Formula	Symmetry	System	Functional	Density [g/cm³]	Volume change from the perfect crystal with as many sites (uncertain by 0.5 points or more) [%]
RuAl	No. 221	randomly distributed Ag_Ru substitutional defects, defect-to-lattice-site ratio 2.8:100, corresponding to 6% of the ruthenium positions	DFT-PBEsol	8.02	0.8